Within r2SCAN with semicore states, a Ga atom (bonded to 4 O at 1.82 to 1.89 Å) in amorphous In-Ga-O with In:Ga = 1:2 (non-defective cell, melt-quench realization 3) (remark: such values missed their lab check; a learned potential made the glass) is found to have a C_Q(⁷¹Ga) of 22.2 MHz.
A Ga atom (bonded to 4 O; 2.53 Å from the defect) at an O vacancy (charge +2; the missing O was bonded to 3 Ga; nearest metals Ga at 2.5 Å, Ga at 3.3 Å, Zn at 3.3 Å, Zn at 3.4 Å and Ga at 3.5 Å) in amorphous Ga-Zn-O with Ga:Zn = 2:1 was studied in HSE06 on r2SCAN geometries (remark: such values missed their lab check; a learned potential made the glass; includes a lasting rearrangement of the glass), where its C_Q(⁷¹Ga) equals 33.9 MHz.